First-principles data

YSc₂In₃N₆ [C2/m, no. 12], uniaxial strain ε = +1.6% along [010] | DFT-PBEsol | longest Y bond length in the first coordination shell: 2.397 Å | average Poisson strain: -0.411 %
La₂YAl₃O₉ [Cmmm, no. 65] | DFT-PBEsol | longest Y bond length in the first coordination shell: 2.646 Å
YScInN3 [Imm2], -1.6% biaxial strain in the (001) plane | DFT-PBEsol | longest Y bond length in the first coordination shell: 2.364 Å | perpendicular strain ε⊥ along the (001) normal: 1.036 %
YHfC₄ [Pmmm, no. 47] | DFT-PBEsol | longest Y bond length in the first coordination shell: 2.918 Å
YInGa₂N₄ [Pmmm, no. 47], at p = 15 GPa | DFT-PBEsol | longest Y bond length in the first coordination shell: 2.244 Å | relative volume change: -6.847 %
FeB-type YNi [Pnma], at 10 GPa | DFT-PBEsol | longest Y bond length in the first coordination shell: 2.779 Å | relative volume change: -9.555 %
LaYTa2O8 [P2], +0.8% uniaxial strain along [001] | DFT-PBEsol | longest Y bond length in the first coordination shell: 2.554 Å | average Poisson strain: -0.274 %
YInSc₅N₇ [Cm, no. 8], (001) biaxial strain, ε = +1% | DFT-PBEsol | longest Y bond length in the first coordination shell: 2.355 Å | perpendicular strain ε⊥ along the (001) normal: -0.582 %
YSc₂Al₃N₆ [C2/m, no. 12], (001) biaxial strain, ε = +1% | DFT-PBEsol | longest Y bond length in the first coordination shell: 2.302 Å | perpendicular strain ε⊥ along the (001) normal: -0.416 %
Y₂SiGeO₇ [Cm, no. 8], uniaxial strain ε = -2% along [010] | DFT (r2SCAN) | longest Y bond length in the first coordination shell: 2.334 Å | average Poisson strain: 0.627 %
KYSn₂O₆ [Amm2, no. 38], at p = 7.5 GPa | DFT (r2SCAN) | longest Y bond length in the first coordination shell: 2.431 Å | relative volume change: -4.486 %
YScGaN₃ [Imm2, no. 44], (001) biaxial strain, ε = -3% | DFT-PBEsol | longest Y bond length in the first coordination shell: 2.386 Å | perpendicular strain ε⊥ along the (001) normal: 1.968 %
Y₆ScInN₈ [C2/m, no. 12], uniaxial strain ε = +3% along [100] | DFT (r2SCAN) | longest Y bond length in the first coordination shell: 2.474 Å | average Poisson strain: -0.537 %
YLuSi₂O₇ [C2, no. 5], uniaxial strain ε = +2.25% along [010] | DFT-PBEsol | longest Y bond length in the first coordination shell: 2.334 Å | average Poisson strain: -0.725 %
Y4HfZrO10 [Amm2], +0.75% biaxial strain in the (100) plane | DFT-PBE | longest Y bond length in the first coordination shell: 2.452 Å | perpendicular strain ε⊥ along the (100) normal: -0.506 %
YNbO₄ [P2/c, no. 13], (010) biaxial strain, ε = +2% | DFT-PBEsol | longest Y bond length in the first coordination shell: 2.407 Å | perpendicular strain ε⊥ along the (010) normal: -1.819 %
Y2RhZn [P4/mmm], +3% biaxial strain in the (001) plane | DFT-PBE (remark: doubtful) | longest Y bond length in the first coordination shell: 3.611 Å
Y₂GeO₅ [C2/c, no. 15], (100) biaxial strain, ε = +2.4% | DFT-PBEsol | longest Y bond length in the first coordination shell: 2.845 Å | perpendicular strain ε⊥ along the (100) normal: -1.597 %
Y₂TaNbO₈ [C2, no. 5], (010) biaxial strain, ε = -1.2% | DFT-PBEsol | longest Y bond length in the first coordination shell: 2.437 Å | perpendicular strain ε⊥ along the (010) normal: 0.964 %
YGa2AlN4 [Pm], +0.8% biaxial strain in the (001) plane | DFT-PBEsol | longest Y bond length in the first coordination shell: 2.288 Å | perpendicular strain ε⊥ along the (001) normal: -0.689 %
YSc₇N₈ [P2/m, no. 10], (001) biaxial strain, ε = -1.5% | DFT-PBEsol | longest Y bond length in the first coordination shell: 2.314 Å | perpendicular strain ε⊥ along the (001) normal: 0.703 %
M'-YTaO4 [P2/c], -1.2% biaxial strain in the (001) plane | DFT-PBEsol | longest Y bond length in the first coordination shell: 2.444 Å | perpendicular strain ε⊥ along the (001) normal: 0.827 %
Y₂Sc₅InN₈ [Cmmm, no. 65] | DFT (r2SCAN) | longest Y bond length in the first coordination shell: 2.355 Å
YAP (YAlO₃), uniaxial strain ε = -1% along [001] | DFT-PBEsol | longest Y bond length in the first coordination shell: 2.575 Å | average Poisson strain: 0.302 %